Calculated properties

Li3GdI2Br4 (space group C2, monoclinic) by r2SCAN+rVV10 shifted to the HSE06 gap => n(0) 1.87, high-frequency dielectric constant 3.48, real part of the complex refractive index at 589 nm 1.90, optical birefringence (λ → ∞) 0.046, optical anisotropy Δn (589 nm) 0.054, Abbe number 33
CsTlBr2 (space group R-3m, rhombohedral) by r2SCAN+rVV10 shifted to the HSE06 gap => n(0) 1.86, high-frequency dielectric constant 3.46, real part of the complex refractive index at 589 nm 1.91, optical birefringence (λ → ∞) 0.021, optical anisotropy Δn (589 nm) 0.025, Abbe number 22
PbSn(AsO4)2 (space group C2/m, monoclinic) by r2SCAN shifted to the HSE06 gap => n(0) 1.85, high-frequency dielectric constant 3.43, real part of the complex refractive index at 589 nm 1.89, optical birefringence (λ → ∞) 0.084, optical anisotropy Δn (589 nm) 0.089, Abbe number 36
Mg14NiVO16 (space group P4/mmm, tetragonal) by r2SCAN+U shifted to the HSE06 gap => n(0) 1.74, high-frequency dielectric constant 3.02, real part of the complex refractive index at 589 nm 1.76, optical birefringence (λ → ∞) 0.019, optical anisotropy Δn (589 nm) 0.022, Abbe number 51
CaTe (space group Pm-3m) by r2SCAN shifted to the HSE06 gap + SOC => n(0) 2.87, high-frequency dielectric constant 8.25, real part of the complex refractive index at 589 nm 3.44, direct absorption onset at α = 1 μm⁻¹ 1.84 eV, calculated offset of the absorption onset above the band gap 1.48 eV, direct absorption onset at α = 10 μm⁻¹ 2.29 eV
o-trizirconium tetranitride by r2SCAN shifted to the HSE06 gap => n(0) 2.97, high-frequency dielectric constant 8.82, real part of the complex refractive index at 589 nm 3.31, optical birefringence (λ → ∞) 0.148, optical anisotropy Δn (589 nm) 0.265, direct absorption onset at α = 1 μm⁻¹ 2.18 eV [expt.: Zr3N4 (phase not stated): refractive index 3.2]
Rb4SnO3 (space group Cc, monoclinic) by r2SCAN+rVV10 shifted to the HSE06 gap => n(0) 1.88, high-frequency dielectric constant 3.55, real part of the complex refractive index at 589 nm 2.02, optical birefringence (λ → ∞) 0.042, optical anisotropy Δn (589 nm) 0.075, direct absorption onset at α = 1 μm⁻¹ 2.85 eV
Ba2TbRuO6 (space group Fm-3m) by r2SCAN shifted to the HSE06 gap (remark: 4f levels left out) => n(0) 2.26, high-frequency dielectric constant 5.10, real part of the complex refractive index at 589 nm 2.40, direct absorption onset at α = 1 μm⁻¹ 2.93 eV, calculated offset of the absorption onset above the band gap 0.72 eV, direct absorption onset at α = 10 μm⁻¹ 3.02 eV
NaSrYCl6 (space group P-31c, trigonal) by r2SCAN+rVV10 shifted to the HSE06 gap => n(0) 1.67, high-frequency dielectric constant 2.79, real part of the complex refractive index at 589 nm 1.69, optical birefringence (λ → ∞) 0.025, optical anisotropy Δn (589 nm) 0.026, Abbe number 43
SrNiPaS3 (space group Cmcm) by r2SCAN shifted to the HSE06 gap => n(0) 3.59, high-frequency dielectric constant 12.9, real part of the complex refractive index at 589 nm 3.45, optical birefringence (λ → ∞) 0.877, optical anisotropy Δn (589 nm) 1.843, direct absorption onset at α = 1 μm⁻¹ 0.69 eV
Sc3GaO6 (space group R-3, rhombohedral) by r2SCAN shifted to the HSE06 gap => n(0) 1.96, high-frequency dielectric constant 3.82, real part of the complex refractive index at 589 nm 1.99, optical birefringence (λ → ∞) 0.006, optical anisotropy Δn (589 nm) 0.005, Abbe number 44
Tl2Se2O5 (space group P1, triclinic) by r2SCAN shifted to the HSE06 gap => n(0) 1.94, high-frequency dielectric constant 3.78, real part of the complex refractive index at 589 nm 2.00, optical birefringence (λ → ∞) 0.108, optical anisotropy Δn (589 nm) 0.122, Abbe number 23